Computed values

Q: What does r2SCAN give for Ca3IrN3 (#63)?
A: The volume is 15.5 Å³/atom.

Q: What does Boltzmann equation in r²SCAN give for Al4Mg2Mn2Mo3O16 (#186) (temperature: 300)?
A: The mean width of the phonons, as a share of their frequency, at 300 K by the Boltzmann equation in r2SCAN is 1.09 % and the share of the lattice thermal conductivity that is tunnelling between modes at 300 K by the Boltzmann equation in r2SCAN is 5.42 %.

Q: What does r²SCAN+rVV10 give for AlSe2Te4Y3 (#36) (temperature: 300)?
A: The lattice thermal conductivity along c at 300 K by the Boltzmann equation in r2SCAN is 2.68 W/(m K).

Task: estimate the r2SCAN result for Tb2YN (P-3m1).
Answer: shear modulus 31 GPa and Young's modulus 79 GPa

Task: estimate the r2SCAN result for B6GdRuZn (#55).
Answer: volume 9.8 Å³/atom

Task: estimate the r²SCAN+rVV10 result for K2NaS4Sb (#121).
Answer: bulk modulus 22 GPa

Task: estimate the Boltzmann equation in r²SCAN+U, with Zn's mass set to 40 result for ZnNi3O4 (Pm-3m) (temperature: 300, grain: 20, mass of: Zn, mass: 40.0) (remark: without scattering by spins).
Answer: lattice thermal conductivity along b at 300 K by the Boltzmann equation in r2SCAN+U, with one element's mass changed 37.63 W/(m K), lattice thermal conductivity along c at 300 K by the Boltzmann equation in r2SCAN+U, with one element's mass changed 37.63 W/(m K) and mean lattice thermal conductivity in grains of 20 nm at 300 K by the Boltzmann equation in r2SCAN+U, with one element's mass changed 9.10 W/(m K)

Task: estimate the r²SCAN+rVV10 result for KNa2As (Fm-3m).
Answer: volume 24.2 Å³/atom

Task: estimate the r²SCAN+U result for La2NiTiO6 (P-1).
Answer: magnetic moment 0.00 μB/atom

Q: What does r2SCAN give for NiFe2AlTe2 (P63/mmc)?
A: The resistivity times mean free path is 46.9 10⁻¹⁶ Ω m², the resistivity times mean free path, along the best axis is 33.2 10⁻¹⁶ Ω m², the resistivity times mean free path, along the worst axis is 272.3 10⁻¹⁶ Ω m² and the spin polarisation of the current, negative for the minority spin is 0.00 %.

Q: What does r2SCAN give for HfTaC2 (R-3m)?
A: The spin polarisation of the current, negative for the minority spin is 0.00 %, the lowest plasma frequency of any direction is 6.31 eV, the highest plasma frequency of any direction is 6.66 eV, the resistivity times mean free path is 10.2 10⁻¹⁶ Ω m², the resistivity times mean free path, along the best axis is 9.5 10⁻¹⁶ Ω m² and the resistivity times mean free path, along the worst axis is 10.6 10⁻¹⁶ Ω m².

Task: estimate the r²SCAN+rVV10 result for Sr2RuPbC24H24Cl8 (#2).
Answer: magnetic moment 0.00 μB/atom

Q: What does r2SCAN give for As6Ba3Fe4Li2 (#12)?
A: The formation energy is -0.72 eV/atom.

Q: What does r2SCAN give for Al6HfLa4O24Sr4W (#12)?
A: The volume is 11.5 Å³/atom.

Q: What does r2SCAN give for Cs2Co3NbS4 (C222) (wavelength: 633, thickness: 10)?
A: The mean absorption of a small sphere in water from 400 to 700 nm is 11.9 μm² per μm³, the mean absorption of a small sphere in water from 700 to 1350 nm is 4.3 μm² per μm³ and the mean ε2 of the transitions between bands from 800 to 2500 nm is 5.9.

Q: What does r2SCAN give for Ca2Cd9Zn8 (#166)?
A: The volume is 19.8 Å³/atom.

Q: What does r2SCAN give for chalcopyrite ZnSiP2 (I-42d) (temperature: 300, grain: 20)?
A: The lattice thermal conductivity in its best direction at 300 K by the Boltzmann equation in r2SCAN is 27.88 W/(m K), the mean lattice thermal conductivity with one isotope of each element at 300 K by the Boltzmann equation in r2SCAN is 28.60 W/(m K), the share of the heat-carrying phonons' scattering that is by four-phonon collisions at 300 K by the Boltzmann equation in r2SCAN is 6.0 %, the free path beyond which half of the heat is carried at 300 K by the Boltzmann equation in r2SCAN is 516.7 nm, the lattice thermal conductivity along a at 300 K by the Boltzmann equation in r2SCAN is 27.52 W/(m K) and the lattice thermal conductivity along b at 300 K by the Boltzmann equation in r2SCAN is 27.52 W/(m K).

Q: What does r2SCAN give for Co2O4Zn (#91) (remark: without scattering by spins)?
A: The lattice thermal conductivity along a at 300 K by the Boltzmann equation in r2SCAN is 15.02 W/(m K), the lattice thermal conductivity along b at 300 K by the Boltzmann equation in r2SCAN is 15.02 W/(m K), the lattice thermal conductivity along c at 300 K by the Boltzmann equation in r2SCAN is 16.33 W/(m K), the mean lattice thermal conductivity with one isotope of each element at 300 K by the Boltzmann equation in r2SCAN is 15.63 W/(m K) and the lattice thermal conductivity in its best direction at 300 K by the Boltzmann equation in r2SCAN is 16.33 W/(m K).

Task: estimate the PBEsol result for a (001) slab of AgHfLi2Pt2 (#123).
Answer: surface energy 1.02 J/m2

Q: What does Boltzmann equation in r²SCAN, with Hg's mass set to 112.4 give for HgAs2 (Pna21) (temperature: 300, mass of: Hg, mass: 112.4)?
A: The share of the lattice thermal conductivity that is tunnelling between modes at 300 K by the Boltzmann equation in r2SCAN, with one element's mass changed is 9.73 %, the share of the heat-carrying phonons' scattering that is by four-phonon collisions at 300 K by the Boltzmann equation in r2SCAN, with one element's mass changed is 21.6 %, the free path beyond which half of the heat is carried at 300 K by the Boltzmann equation in r2SCAN, with one element's mass changed is 53.3 nm, the lattice thermal conductivity along a at 300 K by the Boltzmann equation in r2SCAN, with one element's mass changed is 1.11 W/(m K), the lattice thermal conductivity along b at 300 K by the Boltzmann equation in r2SCAN, with one element's mass changed is 0.76 W/(m K) and the lattice thermal conductivity along c at 300 K by the Boltzmann equation in r2SCAN, with one element's mass changed is 1.11 W/(m K).

Task: estimate the phonons alone in r²SCAN, at 300 K result for NaSr2C6S2 (R3m) (spin-orbit: if heavy).
Answer: phonon-limited resistivity at 300 K in r2SCAN, with any correction for spin-orbit coupling 11.75 μΩ cm and mean free path of electrons at 300 K in r2SCAN, with any correction for spin-orbit coupling 27.9 nm

Task: estimate the r2SCAN result for BeO4Y2 (#62).
Answer: density 4.58 g/cm³, energy above competing phases 29 meV/atom and cohesive energy 6.93 eV/atom

Task: estimate the a fit to the RPA's screening (on r²SCAN's bands) result for As3Ga4Sb (#215).
Answer: inverse range of the screening 1.18 Å⁻¹

Q: What does r2SCAN give for orthorhombic-I HfO2 (#61) (temperature: 300)?
A: The lattice thermal conductivity along c at 300 K by the Boltzmann equation in r2SCAN is 14.93 W/(m K).
In experiments on HfO2 (monoclinic, P21/c), the thermal conductivity is 1.14 W/(m K).

Q: What does DD-r²SCANH with spin-orbit coupling give for CdN4Ta2 (#227)?
A: The calculated band gap is 1.15 eV.

Task: estimate the r2SCAN result for orthorhombic perovskite LaO3Y.
Answer: magnetic moment 0.00 μB/atom

Task: estimate the r²SCAN+U result for K4MnO14V4Zn (#84).
Answer: bulk modulus 39 GPa

Task: estimate the r²SCAN+U result for Mg13Ni10O24 (#2).
Answer: formation energy -2.21 eV/atom

Q: What does r2SCAN give for KS3U (#140)?
A: The volume is 27.2 Å³/atom.

Q: What does r²SCAN with the coupling to phonons give for ErGa3 (Pm-3m)?
A: The Sommerfeld coefficient γ in r2SCAN is 6.94 mJ/(mol K²).

Q: What does r2SCAN give for NaHg5 (Immm)?
A: The magnetic moment is 0.00 μB/atom.

Task: estimate the r²SCAN+rVV10 result for a (010) slab of K4S3Te3 (#1) (remark: perhaps lowered by a distortion).
Answer: surface energy 0.43 J/m2